At the DFT-PBEsol level, the band of the O-H stretch of hydrogen-bonded OH bonded to Si (one mode per cell) at the reacting site after the step Hf-O-H* + Ti(OMe)4 → Hf-O-Ti(OMe)3* + MeOH (earlier: HfCl4 binds at O-H and loses Cl as HCl, then H2O replaces the grafted group's Cl with OH, releasing HCl (three times)) on OH-terminated α-cristobalite SiO2(101) with 4.9 single Si-OH groups per nm² (cell area 1.6 nm²) (remark: the product may have lower forms) shows an avg. bond length (stretching bonds) of 1.017 Å.